Calculated properties

Formula, System, Theory, Remark, Relative enthalpy at 298 K (vs. separated reactants) [kJ mol⁻¹]
the product complex of the gas-phase ligand exchange Co(tmeda)Cl2 + Al(CH3)3 → Co(tmeda)(CH3)Cl + Al(CH3)2Cl, quartet; tmeda: tetramethylethylenediamine, PW6B95-D3(BJ)//ωB97X-D3(BJ), not checked against measurements, -84.7